Simulation summary

* Pb2SeTe (space group Pmn2_1, orthorhombic): rev-vdW-DF2 (remark: doubtful) hole mass (harmonic mean over directions) 0.144 m_e
* Ga2BP3 (space group Imm2), at 5 GPa: PBE+D4 hole mass (harmonic mean over directions) 0.246 m_e
* KLaSn2O6 (space group P4/mmm): PBE+D3(BJ) (remark: doubtful) hole mass (harmonic mean over directions) 1.998 m_e
* ZrHfY4O10 (space group Amm2, orthorhombic): DFT (r2SCAN) hole mass (harmonic mean over directions) 1.708 m_e
* Mg2GeSiO6 (space group R3, rhombohedral): DFT-PBE hole mass (harmonic mean over directions) 2.145 m_e
* NbYO4 (space group Cmmm, orthorhombic), 5 GPa: DFT-PBE hole mass (harmonic mean over directions) 2.274 m_e
* K3TeF (space group Pm-3m, cubic), (001) biaxial strain, ε_∥ = +2.4%, ε_⊥ = 0: PBE+D3(BJ) hole mass (harmonic mean over directions) 0.688 m_e, energy relative to the unstrained cell 5.647 meV/atom, mean in-plane stress, positive in tension 1.217 GPa
* cubic perovskite TiMgO3: AM05 (remark: doubtful) hole mass (harmonic mean over directions) 1.404 m_e
* half-Heusler FeTaSb: DFT-PBEsol hole mass (harmonic mean over directions) 0.927 m_e
* HfSn2GeSi2N8 (space group Pm, monoclinic), (001) biaxial strain, ε = -0.8%: DFT (LDA) (remark: doubtful) hole mass (harmonic mean over directions) 1.302 m_e
* zinc-blende GeC (space group F-43m, cubic), (110) biaxial strain, ε = -1.5%: GFN1-xTB (tight binding) hole mass (harmonic mean over directions) 0.469 m_e, energy relative to the unstrained cell 6.388 meV/atom, mean in-plane stress, positive in tension -5.610 GPa
* AuNa3Br4 (space group I4/mmm, tetragonal): PBE+D3 hole mass (harmonic mean over directions) 0.548 m_e
* B3NAs2 (space group Imm2, orthorhombic): GLLB-SC hole mass (harmonic mean over directions) 0.251 m_e
* Ti2Si3C5 (space group P3m1), +0.5% uniaxial strain along [0001]: DFT-PBE (remark: doubtful) hole mass (harmonic mean over directions) 0.874 m_e
* Ga2AsBr (space group R3m, rhombohedral): DFT (LDA) hole mass (harmonic mean over directions) 0.552 m_e
* PbZrBa2O6 (space group P4/mmm, tetragonal): DFT (r2SCAN) (remark: doubtful) hole mass (harmonic mean over directions) 1.536 m_e
* Na3BN2 (space group P2_1/c, monoclinic), (100) biaxial strain, ε_∥ = +1.6%, ε_⊥ = 0: DFT-PBEsol hole mass (harmonic mean over directions) 3.493 m_e, energy relative to the unstrained cell 2.086 meV/atom, mean in-plane stress, positive in tension 1.593 GPa
* LaAgTa2O7 (space group I-4m2), -2% uniaxial strain along [110]: optB88-vdW hole mass (harmonic mean over directions) 3.383 m_e
* Li5AsO (space group F-43m, cubic): DFT (r2SCAN) hole mass (harmonic mean over directions) 0.345 m_e
* SnZrSr2O6 (space group P4/m, tetragonal): DFT-PBEsol hole mass (harmonic mean over directions) 1.147 m_e
* SnGe2SiO8 (space group Pmmm): PBE+D3(BJ) hole mass (harmonic mean over directions) 1.452 m_e
* Ga3InTe4 (space group P3m1, trigonal), (0001) biaxial strain, ε = -1.6%: PBE+D3(BJ) hole mass (harmonic mean over directions) 0.158 m_e, energy relative to the unstrained cell 4.234 meV/atom, mean in-plane stress, positive in tension -1.342 GPa
* Al2GaInN4 (space group P-42m, tetragonal), [110]–[001] shear strain: +2.25%: r²SCAN+D3(BJ) hole mass (harmonic mean over directions) 0.532 m_e, energy relative to the unstrained cell 2.636 meV/atom, shear stress 3.205 GPa
* InLiCs2Cl6 (space group R-3m, rhombohedral), (0001) biaxial strain, ε_∥ = +1.6%, ε_⊥ = 0: DFT-PBEsol hole mass (harmonic mean over directions) 1.689 m_e, energy relative to the unstrained cell 1.561 meV/atom, mean in-plane stress, positive in tension 0.655 GPa
* Sn2TiZrS8, sheet, biaxially strained in plane by +2%: DFT-PBE (remark: doubtful: the gap is so narrow that the bands may be inverted) hole mass (harmonic mean over directions) 0.344 m_e
* NbTaLi2O6 (space group R3, rhombohedral), (0001) biaxial strain, ε = +0.8%: AM05 hole mass (harmonic mean over directions) 2.056 m_e, energy relative to the unstrained cell 0.879 meV/atom, mean in-plane stress, positive in tension 1.639 GPa
* Al2Ga4P3Sb3 (space group Pmm2, orthorhombic): PBE+D3(BJ) (remark: doubtful: the gap is so narrow that the bands may be inverted) hole mass (harmonic mean over directions) 0.104 m_e
* Mg4TiSiO8 (space group F-43m): DFT-PBEsol hole mass (harmonic mean over directions) 2.165 m_e, shear modulus (Hill average) 94.36 GPa, Young's modulus (Hill average) 239.0 GPa, elastic constant C11 281.3 GPa, elastic constant C12 115.4 GPa
* ZnSnSeTe (space group P3m1, trigonal): WC (remark: doubtful: the gap is so narrow that the bands may be inverted) hole mass (harmonic mean over directions) 0.428 m_e
* HfSi3O8 (space group P2/m), on the lattice of GeSi3O8: rev-vdW-DF2 hole mass (harmonic mean over directions) 1.518 m_e
* ZnLiCsF4 (space group P4/mmm, tetragonal): DFT-PBEsol hole mass (harmonic mean over directions) 1.653 m_e
* SnGe2O6 (space group C2, monoclinic), at the lattice parameters of SnSi2O6: DFT-PBEsol hole mass (harmonic mean over directions) 4.517 m_e